DFT results

Within DFT (PBEsol), Si at the Σ3 (111)[1-10] symmetric tilt grain boundary in fcc Al (one solute atom per 0.83 nm²) (remark: the same calculation in r2SCAN missed its lab check) is found to have a segregation energy from a substitutional site in bulk Al (negative if bound) (most stable site) of -0.02 eV.